Calculations on polar o-HfO2 with 9.38% of the cations replaced by Ti (fully relaxed Hf29Ti3O64 supercell, one special quasi-random structure) with HSE (remark: not checked against measurements) yield a B_VRH of 176 GPa and a polycrystalline shear modulus in the Hill approximation of 104 GPa.

With DFT-LDA, we obtain for polar orthorhombic HfO2 (space group Pca2_1) with 6.25% of the cations replaced by Nb and 3.12% of the anions replaced by N (fully relaxed Hf30Nb2O62N2 supercell, one special quasi-random structure) (remark: not checked against measurements) a B_VRH of 238 GPa and a polycrystalline shear modulus in the Hill approximation of 120 GPa.

With GGA-PBEsol, we obtain for polar orthorhombic (Pca21) HfO2 with Y on 6.25% of the cation sites and Ta on 6.25% of the cation sites (stress-free, one quasi-random Hf28Y2Ta2O64 cell) (remark: not checked against measurements) a B_VRH of 215 GPa and a polycrystalline shear modulus in the Hill approximation of 110 GPa.

Calculations on the polar Pca2₁ phase of Hf0.75Zr0.25O2 with 3.12 cat.% Sr and compensating vacancies on 1.56% of O sites (fully relaxed Hf23Zr8SrO63 supercell, one special quasi-random structure) with HSE (remark: not checked against measurements) yield a B_VRH of 207 GPa and a polycrystalline shear modulus in the Hill approximation of 108 GPa.

With r²SCAN+rVV10, we obtain for polar o-Hf0.5Zr0.5O2 with 6.25% of the cations replaced by C (fully relaxed Hf15Zr15C2O64 supercell, one special quasi-random structure) (remark: not checked against measurements) a B_VRH of 204 GPa and a polycrystalline shear modulus in the Hill approximation of 99 GPa.

Calculations on monoclinic Hf0.5Zr0.5O2 (P21/c) alloyed with Lu and Nb at 12.5% and 12.5% of the metal sites, respectively (fully relaxed Hf12Zr12Lu4Nb4O64 supercell, one special quasi-random structure) with r²SCAN+rVV10 (remark: not checked against measurements) yield a B_VRH of 164 GPa and a polycrystalline shear modulus in the Hill approximation of 93 GPa.

Calculations on polar orthorhombic (Pca21) ZrO2 with Al on 12.5% of the cation sites and Ta on 12.5% of the cation sites (stress-free, one quasi-random Zr24Al4Ta4O64 cell) with r²SCAN+rVV10 (remark: not checked against measurements; uncertain, as one strain is very soft) yield a B_VRH of 160 GPa and a polycrystalline shear modulus in the Hill approximation of 82 GPa.

Calculations on the polar Pca2₁ phase of ZrO2 with 12.5 cat.% Er and compensating vacancies on 3.12% of O sites (fully relaxed Zr28Er4O62 supercell, one special quasi-random structure) with DFT-LDA (remark: not checked against measurements; a more distorted form of the stress-free polar phase is lower) yield a B_VRH of 219 GPa and a polycrystalline shear modulus in the Hill approximation of 90 GPa.

With DFT-LDA, we obtain for the polar Pca2₁ phase of Hf0.75Zr0.25O2 with 6.25 cat.% Sr and compensating vacancies on 3.12% of O sites (fully relaxed Hf23Zr7Sr2O62 supercell, one special quasi-random structure) (remark: not checked against measurements) a B_VRH of 211 GPa and a polycrystalline shear modulus in the Hill approximation of 101 GPa.

With r²SCAN+rVV10, we obtain for Pca2_1 HfO2:Al with 6.25% Al on the cation sublattice and 1.56% compensating plus 1.56% uncompensated V_O on the O sublattice (fully relaxed Hf30Al2O62 supercell, one special quasi-random structure) (remark: not checked against measurements) a B_VRH of 206 GPa and a polycrystalline shear modulus in the Hill approximation of 99 GPa.

With r²SCAN+rVV10, we obtain for monoclinic Hf0.5Zr0.5O2 (P21/c) alloyed with Y and Nb at 12.5% and 12.5% of the metal sites, respectively (fully relaxed Hf12Zr12Y4Nb4O64 supercell, one special quasi-random structure) (remark: not checked against measurements) a B_VRH of 157 GPa and a polycrystalline shear modulus in the Hill approximation of 90 GPa.

Calculations on the polar Pca2₁ phase of HfO2 with 9.38 cat.% Ca and compensating vacancies on 4.69% of O sites (fully relaxed Hf29Ca3O61 supercell, one special quasi-random structure) with r²SCAN (remark: not checked against measurements; the polar phase is strongly distorted; a more distorted form of the stress-free polar phase is lower) yield a B_VRH of 196 GPa and a polycrystalline shear modulus in the Hill approximation of 84 GPa.

Calculations on polar orthorhombic ZrO2 (space group Pca2_1) with 3.12% of the cations replaced by Sc and 1.56% of the anions replaced by Cl (fully relaxed Zr31ScO63Cl supercell, one special quasi-random structure) with GGA-PBEsol (remark: not checked against measurements) yield a B_VRH of 199 GPa and a polycrystalline shear modulus in the Hill approximation of 100 GPa.

Calculations on polar orthorhombic HfO2 (space group Pca2_1) with 6.25% of the cations replaced by Sc and 6.25% by Nb (fully relaxed Hf28Sc2Nb2O64 supercell, one special quasi-random structure) with GGA-PBEsol (remark: not checked against measurements) yield a B_VRH of 214 GPa and a polycrystalline shear modulus in the Hill approximation of 111 GPa.

Calculations on P21/c ZrO2 doped with 6.25% Si on cation sites, the dopants filling adjacent cation planes in turn perpendicular to the b axis of the polar phase (Zr30Si2O64 cell at its equilibrium lattice parameters) with r²SCAN+rVV10 (remark: not checked against measurements; the monoclinic phase is strongly distorted) yield a B_VRH of 199 GPa and a polycrystalline shear modulus in the Hill approximation of 87 GPa.

Calculations on polar orthorhombic (Pca21) Hf0.5Zr0.5O2 with In on 6.25% of the cation sites and Ta on 6.25% of the cation sites (stress-free, one quasi-random Hf14Zr14In2Ta2O64 cell) with r²SCAN+rVV10 (remark: not checked against measurements) yield a B_VRH of 213 GPa and a polycrystalline shear modulus in the Hill approximation of 112 GPa.

With r²SCAN+rVV10, we obtain for monoclinic HfO2 (P21/c) alloyed with Lu and Ta at 3.12% and 3.12% of the metal sites, respectively (fully relaxed Hf30LuTaO64 supercell, one special quasi-random structure) (remark: not checked against measurements) a B_VRH of 188 GPa and a polycrystalline shear modulus in the Hill approximation of 103 GPa.

With r²SCAN+rVV10, we obtain for Zn-doped monoclinic Hf0.5Zr0.5O2 (P21/c) with Zn on 6.25% of cation sites and charge-compensating vacancies on 3.12% of O sites (fully relaxed Hf15Zr15Zn2O62 supercell, one special quasi-random structure) (remark: not checked against measurements) a B_VRH of 182 GPa and a polycrystalline shear modulus in the Hill approximation of 90 GPa.

With r²SCAN, we obtain for O-deficient orthorhombic Pca2_1 Hf0.5Zr0.5O2 with uncompensated vacancies on 1.56% of the O sites (fully relaxed Hf16Zr16O63 supercell, one special quasi-random structure) (remark: not checked against measurements) a B_VRH of 211 GPa and a polycrystalline shear modulus in the Hill approximation of 111 GPa.

Calculations on polar o-ZrO2 with 3.12% of the cations replaced by Ge (fully relaxed Zr31GeO64 supercell, one special quasi-random structure) with r²SCAN (remark: not checked against measurements) yield a B_VRH of 194 GPa and a polycrystalline shear modulus in the Hill approximation of 99 GPa.

Calculations on O-deficient orthorhombic Pca2_1 ZrO2 with uncompensated vacancies on 3.12% of the O sites (Zr32O62 cell at its equilibrium lattice parameters) with DFT-LDA (remark: not checked against measurements) yield a B_VRH of 212 GPa and a polycrystalline shear modulus in the Hill approximation of 106 GPa.

With r²SCAN+rVV10, we obtain for barium-doped tetragonal Hf0.5Zr0.5O2 (space group P42/nmc) with Ba on 6.25% of its cation sites and compensating vacancies on 3.12% of its O sites (fully relaxed Hf15Zr15Ba2O62 supercell, one special quasi-random structure) (remark: not checked against measurements; the tetragonal cell is distorted, and is tetragonal only on average) a B_VRH of 187 GPa and a polycrystalline shear modulus in the Hill approximation of 59 GPa.

With r²SCAN+rVV10, we obtain for Ti-doped tetragonal ZrO2 (P42/nmc) with 12.5% of the cation sites substituted (fully relaxed Zr28Ti4O64 supercell, one special quasi-random structure) (remark: not checked against measurements) a B_VRH of 180 GPa and a polycrystalline shear modulus in the Hill approximation of 36 GPa.

Calculations on Yb-doped monoclinic Hf0.5Zr0.5O2 (P21/c) with Yb on 6.25% of cation sites and charge-compensating vacancies on 1.56% of O sites (fully relaxed Hf15Zr15Yb2O63 supercell, one special quasi-random structure) with r²SCAN+rVV10 (remark: not checked against measurements) yield a B_VRH of 186 GPa and a polycrystalline shear modulus in the Hill approximation of 94 GPa.

Calculations on t-phase ZrO2 (space group P42/nmc) with 12.5 cation% In and 12.5 cation% Ta (fully relaxed Zr24In4Ta4O64 supercell, one special quasi-random structure) with r²SCAN+rVV10 (remark: not checked against measurements) yield a B_VRH of 169 GPa and a polycrystalline shear modulus in the Hill approximation of 55 GPa.

With r²SCAN+rVV10, we obtain for monoclinic (P21/c) ZrO2 with Tm on 18.8% of the cation sites and compensating vacancies on 4.69% of the O sites (stress-free, one quasi-random Zr26Tm6O61 cell) (remark: not checked against measurements; the monoclinic phase is strongly distorted) a B_VRH of 150 GPa and a polycrystalline shear modulus in the Hill approximation of 74 GPa.

With r²SCAN, we obtain for polar orthorhombic ZrO2 (space group Pca2_1) with 12.5% of the cations replaced by Ta and 6.25% of the anions replaced by N (fully relaxed Zr28Ta4O60N4 supercell, one special quasi-random structure) (remark: not checked against measurements) a B_VRH of 208 GPa and a polycrystalline shear modulus in the Hill approximation of 108 GPa.

Calculations on polar orthorhombic (Pca21) HfO2 with Pb on 6.25% of the cation sites and compensating vacancies on 3.12% of the O sites (stress-free, one quasi-random Hf30Pb2O62 cell) with DFT-LDA (remark: not checked against measurements) yield a B_VRH of 203 GPa and a polycrystalline shear modulus in the Hill approximation of 106 GPa.

Calculations on polar orthorhombic (Pca21) ZrO2 with Al on 6.25% of the cation sites, Gd on 6.25% of the cation sites and compensating vacancies on 3.12% of the O sites (stress-free, one quasi-random Zr28Al2Gd2O62 cell) with DFT-LDA (remark: not checked against measurements; a more distorted form of the stress-free polar phase is lower) yield a B_VRH of 199 GPa and a polycrystalline shear modulus in the Hill approximation of 85 GPa.

Calculations on Zr-doped o-HfO2 (Pca2₁) at 25% of the cation sites, with the dopants layered in successive adjacent cation planes perpendicular to a (Hf24Zr8O64 cell at its equilibrium lattice parameters) with DFT-LDA (remark: not checked against measurements) yield a B_VRH of 236 GPa and a polycrystalline shear modulus in the Hill approximation of 118 GPa.

Calculations on t-phase HfO2 (space group P42/nmc) with 6.25 cation% Mg and 12.5 cation% Ta (fully relaxed Hf26Ta4Mg2O64 supercell, one special quasi-random structure) with r²SCAN+rVV10 (remark: not checked against measurements; the tetragonal cell is distorted, and is tetragonal only on average) yield a B_VRH of 208 GPa and a polycrystalline shear modulus in the Hill approximation of 63 GPa.

With DFT-LDA, we obtain for polar orthorhombic HfO2 (space group Pca2_1) with 6.25% of the cations replaced by Ca and 6.25% by Mo (fully relaxed Hf28Ca2Mo2O64 supercell, one special quasi-random structure) (remark: not checked against measurements) a B_VRH of 218 GPa and a polycrystalline shear modulus in the Hill approximation of 109 GPa.